DFT results

amorphous Ga2O3, O atom (bonded to 3 Ga; 2.29 Å from the defect) at interstitial H (charge -1; as H on metal; nearest metals Ga at 1.6 Å, Ga at 2.8 Å, Ga at 2.9 Å, Ga at 3.0 Å and Ga at 3.2 Å) by HSE06 on r2SCAN geometries (remark: such values missed their lab check; a learned potential made the glass; usually not the lowest form at this charge) → nuclear quadrupole coupling constant C_Q of ¹⁷O 5.70 MHz
amorphous In-Zn oxide (In:Zn = 1:2), O atom (bonded to 3 In and 1 Zn; 3.80 Å from the defect) at an O vacancy holding one H (charge +1; as H on metal; the missing O was bonded to 4 Zn; nearest metals Zn at 1.8 Å, Zn at 1.8 Å, Zn at 2.0 Å, Zn at 2.4 Å and Zn at 3.1 Å) by r²SCAN (remark: such values missed their lab check; a learned potential made the glass) → nuclear quadrupole coupling constant C_Q of ¹⁷O 2.76 MHz, quadrupolar asymmetry parameter η_Q 0.70
amorphous In-Ga-Zn-O (In:Ga:Zn = 2:1:2), O atom (bonded to 3 In and 1 Zn; 2.93 Å from the defect) at an O vacancy (charge +2; the missing O was bonded to 3 In; nearest metals In at 2.3 Å, In at 2.4 Å, In at 2.5 Å, Zn at 3.2 Å and In at 3.4 Å) by LAK on r2SCAN geometries (remark: such values missed their lab check; a learned potential made the glass; includes a lasting rearrangement of the glass; the sign means little, as η is near 1) → nuclear quadrupole coupling constant C_Q of ¹⁷O -2.12 MHz
amorphous In-Ga-Zn-O (In:Ga:Zn = 2:3:1), O atom (bonded to 2 In and 2 Zn; 3.74 Å from the defect) at an O vacancy with one H 2.5 Å away (charge -1; as H on metal; the missing O was bonded to 2 In, 1 Ga and 1 Zn; the metals nearest to the vacant site are In at 1.6 Å, Ga at 1.7 Å, Zn at 2.3 Å, In at 2.6 Å and In at 3.5 Å) by HSE06 on r2SCAN geometries (remark: such values missed their lab check; a learned potential made the glass; metals trap two of the electrons, and in HSE06 such forms are almost never as stable as charge +1) → nuclear quadrupole coupling constant C_Q of ¹⁷O -2.07 MHz
amorphous In-Ga-Zn oxide (In:Ga:Zn = 1:1:2), O atom (bonded to 1 In and 3 Zn; 3.28 Å from the defect) at interstitial H (charge +1; as a hydroxyl; nearest metals Zn at 2.3 Å, Zn at 2.4 Å, Ga at 2.8 Å, Zn at 3.1 Å and Ga at 3.2 Å) by LAK on r2SCAN geometries (remark: such values missed their lab check; a learned potential made the glass) → nuclear quadrupole coupling constant C_Q of ¹⁷O -2.24 MHz
amorphous GaZnO_x (Ga/Zn = 1/2), O atom (bonded to 1 Ga and 2 Zn; 3.54 Å from the defect) at interstitial H (charge -1; as a hydroxyl; nearest metals Zn at 2.5 Å, Ga at 2.5 Å, Zn at 2.6 Å, Ga at 2.7 Å and Zn at 2.8 Å) by HSE06 on r2SCAN geometries (remark: such values missed their lab check; a learned potential made the glass; it may ionize in a larger cell; metals trap two of the electrons, and in HSE06 such forms are almost never as stable as charge +1; the sign means little, as η is near 1) → nuclear quadrupole coupling constant C_Q of ¹⁷O 4.49 MHz
amorphous InGaO_x (In/Ga = 1/2), O atom (bonded to 1 In and 2 Ga; 2.34 Å from the defect) at an O vacancy holding one H (charge -1; as H on metal; the missing O was bonded to 3 Ga; nearest metals Ga at 1.6 Å, In at 2.2 Å, Ga at 2.3 Å, Ga at 2.9 Å and Ga at 3.4 Å) by LAK on r2SCAN geometries (remark: such values missed their lab check; a learned potential made the glass; metals trap two of the electrons, and in HSE06 such forms are almost never as stable as charge +1) → nuclear quadrupole coupling constant C_Q of ¹⁷O 4.62 MHz
amorphous InGaO_x (In/Ga = 3/1), O atom (bonded to 2 In and 1 Ga; 2.93 Å from the defect) at an O vacancy (charge +2; the missing O was bonded to 2 In and 2 Ga; nearest metals Ga at 2.0 Å, Ga at 2.1 Å, In at 2.6 Å, In at 2.7 Å and In at 3.6 Å) by r²SCAN (remark: such values missed their lab check; a learned potential made the glass) → nuclear quadrupole coupling constant C_Q of ¹⁷O 5.93 MHz, quadrupolar asymmetry parameter η_Q 0.54
amorphous InGaO_x (In/Ga = 1/1), O atom (bonded to 2 In and 2 Ga; to 1 In and 2 Ga without the defect; 3.56 Å from the defect) at an O vacancy holding one H (charge -1; as H on metal; the missing O was bonded to 3 In and 1 Ga; nearest metals Ga at 1.9 Å, In at 2.4 Å, In at 2.6 Å, In at 2.7 Å and In at 3.1 Å) by HSE06 on r2SCAN geometries (remark: such values missed their lab check; a learned potential made the glass; it may ionize in a larger cell; metals trap two of the electrons, and in HSE06 such forms are almost never as stable as charge +1; includes a lasting rearrangement of the glass) → nuclear quadrupole coupling constant C_Q of ¹⁷O -3.92 MHz
amorphous Ga-Zn oxide (Ga:Zn = 1:1), O atom (bonded to 1 Ga and 2 Zn; 2.84 Å from the defect) at an O vacancy holding two H (charge 0; as two H on metals; the missing O was bonded to 2 Ga and 1 Zn; nearest metals Ga at 1.8 Å, Ga at 1.9 Å, Zn at 2.4 Å, Zn at 2.6 Å and Ga at 3.4 Å) by HSE06 on r2SCAN geometries (remark: such values missed their lab check; a learned potential made the glass; includes a lasting rearrangement of the glass; the sign means little, as η is near 1) → nuclear quadrupole coupling constant C_Q of ¹⁷O 4.52 MHz
amorphous In-Ga-Zn-O (In:Ga:Zn = 3:2:1), O atom (bonded to 2 In, 1 Ga and 1 Zn; 3.88 Å from the defect) at an O vacancy holding two H (charge +2; as one H on metal and a hydroxyl; the missing O was bonded to 2 In, 1 Ga and 1 Zn; nearest metals Zn at 1.8 Å, Ga at 1.9 Å, In at 2.8 Å, In at 2.8 Å and In at 3.2 Å) by LAK on r2SCAN geometries (remark: such values missed their lab check; a learned potential made the glass) → nuclear quadrupole coupling constant C_Q of ¹⁷O 2.42 MHz
amorphous form of In2O3, O atom (bonded to 4 In at 2.16 to 2.34 Å), defect-free, quenched sample 7 by LAK on r2SCAN geometries (remark: such values missed their lab check; a learned potential made the glass) → nuclear quadrupole coupling constant C_Q of ¹⁷O 3.30 MHz
amorphous In-Zn oxide (In:Zn = 1:5), O atom (bonded to 3 In and 1 Zn; 2.74 Å from the defect) at an O vacancy with one H 2.6 Å away (charge +1; as H on metal; the missing O was bonded to 1 In and 3 Zn; the metals nearest to the vacant site are Zn at 2.4 Å, Zn at 2.6 Å, Zn at 2.7 Å, In at 2.9 Å and Zn at 3.1 Å) by r²SCAN (remark: such values missed their lab check; a learned potential made the glass; includes a lasting rearrangement of the glass) → nuclear quadrupole coupling constant C_Q of ¹⁷O -2.42 MHz, quadrupolar asymmetry parameter η_Q 0.60
amorphous In-Ga-Zn-O (In:Ga:Zn = 10:1:1), O atom (bonded to 3 In and 1 Zn; 3.52 Å from the defect) at interstitial H (charge +1; as a hydroxyl; nearest metals Ga at 2.4 Å, In at 2.6 Å, In at 2.8 Å, In at 2.9 Å and Zn at 3.2 Å) by LAK on r2SCAN geometries (remark: such values missed their lab check; a learned potential made the glass; includes a lasting rearrangement of the glass) → nuclear quadrupole coupling constant C_Q of ¹⁷O -2.22 MHz
amorphous In-Ga-Zn-O (In:Ga:Zn = 1:3:6), O atom (bonded to 1 Ga and 3 Zn; 3.84 Å from the defect) at an O vacancy holding two H (charge 0; as two H on metals; the missing O was bonded to 4 Zn; nearest metals Zn at 1.8 Å, Zn at 2.1 Å, Zn at 2.4 Å, Zn at 2.8 Å and Ga at 3.4 Å) by HSE06 on r2SCAN geometries (remark: such values missed their lab check; a learned potential made the glass) → nuclear quadrupole coupling constant C_Q of ¹⁷O 3.12 MHz
amorphous In-Ga-Zn oxide (In:Ga:Zn = 1:4:1), O atom (bonded to 2 In and 1 Ga; to 2 In and 2 Ga without the defect; 2.33 Å from the defect) at an O vacancy (charge +2; the missing O was bonded to 1 In, 2 Ga and 1 Zn; nearest metals Ga at 1.9 Å, Zn at 2.2 Å, In at 2.3 Å, Ga at 2.4 Å and Ga at 3.5 Å) by LAK on r2SCAN geometries (remark: such values missed their lab check; a learned potential made the glass; includes a lasting rearrangement of the glass) → nuclear quadrupole coupling constant C_Q of ¹⁷O 2.98 MHz
a-InGaZnO4 (cooling rate 3 K/ps), O atom (bonded to 1 In and 2 Ga; 2.87 Å from the defect) at an O vacancy (charge +2; the missing O was bonded to 1 In and 1 Ga; nearest metals In at 2.3 Å, Zn at 2.9 Å, Ga at 3.1 Å, In at 3.2 Å and In at 3.3 Å) by HSE06 on r2SCAN geometries (remark: such values missed their lab check; a learned potential made the glass; includes a lasting rearrangement of the glass) → nuclear quadrupole coupling constant C_Q of ¹⁷O 5.48 MHz
amorphous In-Ga-Zn-O (In:Ga:Zn = 3:1:1), O atom (bonded to 3 In and 1 Zn at 2.10 to 2.24 Å), defect-free, quenched sample 5 by LAK on r2SCAN geometries (remark: such values missed their lab check; a learned potential made the glass) → nuclear quadrupole coupling constant C_Q of ¹⁷O -1.75 MHz
amorphous In-Ga-Zn-O (In:Ga:Zn = 1:3:2), O atom (bonded to 2 Ga and 1 Zn at 1.83 to 2.00 Å), defect-free, quenched sample 8 by r2SCAN with semicore states (remark: such values missed their lab check; a learned potential made the glass) → nuclear quadrupole coupling constant C_Q of ¹⁷O -4.26 MHz
amorphous GaZnO_x (Ga/Zn = 2/1), O atom (bonded to 1 Ga and 2 Zn; 3.97 Å from the defect) at interstitial H (charge +1; as a hydroxyl; nearest metals Ga at 2.3 Å, Ga at 2.4 Å, Ga at 2.6 Å, Zn at 2.6 Å and Zn at 3.0 Å) by LAK on r2SCAN geometries (remark: such values missed their lab check; a learned potential made the glass) → nuclear quadrupole coupling constant C_Q of ¹⁷O 4.62 MHz
amorphous InZnO_x (In/Zn = 2/1), O atom (bonded to 4 In; 2.99 Å from the defect) at an O vacancy (charge +2; the missing O was bonded to 4 In and 1 Zn; nearest metals Zn at 2.3 Å, In at 2.4 Å, In at 2.4 Å, In at 2.5 Å and In at 2.8 Å) by r²SCAN (remark: such values missed their lab check; a learned potential made the glass; includes a lasting rearrangement of the glass) → nuclear quadrupole coupling constant C_Q of ¹⁷O 3.52 MHz, quadrupolar asymmetry parameter η_Q 0.72
amorphous GaZnO_x (Ga/Zn = 5/1), O atom (bonded to 3 Ga; 3.49 Å from the defect) at interstitial H (charge -1; as a hydroxyl; nearest metals Ga at 2.3 Å, Ga at 2.4 Å, Ga at 2.4 Å, Zn at 2.7 Å and Ga at 3.1 Å) by HSE06 on r2SCAN geometries (remark: such values missed their lab check; a learned potential made the glass; metals trap two of the electrons; includes a lasting rearrangement of the glass) → nuclear quadrupole coupling constant C_Q of ¹⁷O 5.56 MHz
amorphous InZnO_x (In/Zn = 5/1), O atom (bonded to 3 In at 2.13 to 2.15 Å), defect-free, quenched sample 7 by r2SCAN with semicore states (remark: such values missed their lab check; a learned potential made the glass; the sign means little, as η is near 1) → nuclear quadrupole coupling constant C_Q of ¹⁷O 2.64 MHz
amorphous In-Ga-Zn oxide (In:Ga:Zn = 5:1:6), O atom (bonded to 4 Zn; 2.62 Å from the defect) at interstitial H (charge -1; as H on metal; nearest metals Zn at 1.7 Å, In at 1.9 Å, Zn at 2.2 Å, Zn at 3.3 Å and Zn at 3.3 Å) by HSE06 on r2SCAN geometries (remark: such values missed their lab check; a learned potential made the glass; usually not the lowest form at this charge) → nuclear quadrupole coupling constant C_Q of ¹⁷O 0.99 MHz
amorphous In-Ga-Zn-O (In:Ga:Zn = 1:2:1), O atom (bonded to 1 In and 2 Zn; to 1 In, 1 Ga and 2 Zn without the defect; 2.49 Å from the defect) at an O vacancy with two H 2.2 and 4.7 Å away (charge +2; as one H on metal and a hydroxyl; the missing O was bonded to 2 In, 1 Ga and 1 Zn; the metals nearest to the vacant site are Zn at 2.0 Å, Ga at 2.1 Å, In at 2.5 Å, In at 2.9 Å and Ga at 3.2 Å) by HSE06 on r2SCAN geometries (remark: such values missed their lab check; a learned potential made the glass) → nuclear quadrupole coupling constant C_Q of ¹⁷O 5.15 MHz
amorphous In-Ga oxide (In:Ga = 1:5), O atom (bonded to 1 In and 2 Ga at 1.80 to 2.16 Å), defect-free, quenched sample 5 by LAK on r2SCAN geometries (remark: such values missed their lab check; a learned potential made the glass) → nuclear quadrupole coupling constant C_Q of ¹⁷O 4.65 MHz
amorphous InZnO_x (In/Zn = 1/3), O atom (bonded to 1 In and 3 Zn; 3.88 Å from the defect) at interstitial H (charge -1; as H on metal; nearest metals Zn at 1.6 Å, In at 1.9 Å, Zn at 2.4 Å, Zn at 3.1 Å and Zn at 3.4 Å) by HSE06 on r2SCAN geometries (remark: such values missed their lab check; a learned potential made the glass; usually not the lowest form at this charge) → nuclear quadrupole coupling constant C_Q of ¹⁷O -2.55 MHz
amorphous InGaO_x (In/Ga = 2/1), O atom (bonded to 3 In and 1 Ga; 3.07 Å from the defect) at an O vacancy (charge 0; the missing O was bonded to 2 In and 1 Ga; nearest metals Ga at 1.6 Å, In at 1.9 Å, In at 2.6 Å, Ga at 3.1 Å and In at 3.6 Å) by HSE06 on r2SCAN geometries (remark: such values missed their lab check; a learned potential made the glass) → nuclear quadrupole coupling constant C_Q of ¹⁷O 4.60 MHz
amorphous In-Ga-Zn-O (In:Ga:Zn = 2:1:3), O atom (bonded to 2 In and 2 Zn; 3.28 Å from the defect) at an O vacancy holding two H (charge +2; as one H on metal and a hydroxyl; the missing O was bonded to 3 In and 1 Zn; nearest metals In at 2.1 Å, In at 2.1 Å, Zn at 2.5 Å, In at 2.6 Å and Zn at 3.2 Å) by LAK on r2SCAN geometries (remark: such values missed their lab check; a learned potential made the glass) → nuclear quadrupole coupling constant C_Q of ¹⁷O -3.19 MHz
amorphous In-Ga-Zn-O (In:Ga:Zn = 4:1:1), O atom (bonded to 3 In at 2.06 to 2.14 Å), defect-free, quenched sample 6 by LAK on r2SCAN geometries (remark: such values missed their lab check; a learned potential made the glass) → nuclear quadrupole coupling constant C_Q of ¹⁷O 3.78 MHz
amorphous Ga-Zn oxide (Ga:Zn = 1:5), O atom (bonded to 1 Ga and 2 Zn at 1.84 to 1.96 Å) (the lower in coupling of 2 such), defect-free, quenched sample 4 by LAK on r2SCAN geometries (remark: such values missed their lab check; a learned potential made the glass) → nuclear quadrupole coupling constant C_Q of ¹⁷O 2.46 MHz